Crystal, Symmetry, Case, Theory, Result
C2H6Zn, P21/c, -, HSE06+D3, volume 10.0 Å³ per atom
wolframite-type NiMoO4, -, (001) plane strained biaxially by -1%, HSE06, lattice constant a 4.560 Å; lattice constant b 5.630 Å; lattice constant c 4.893 Å; density 5.781 g/cm³; mean distance to the nearest neighbour 1.848 Å; shortest distance from Mo to its first shell of neighbours 1.770 Å
Sn2Hg3Se2Te3, "Imm2, #44", -, r2SCAN, density of states within about 0.2 eV of the Fermi level 0.283 states/eV per atom
Pb3Sn2HgS6, "C2/m, #12", -, r2SCAN, volume 25.5 Å³ per atom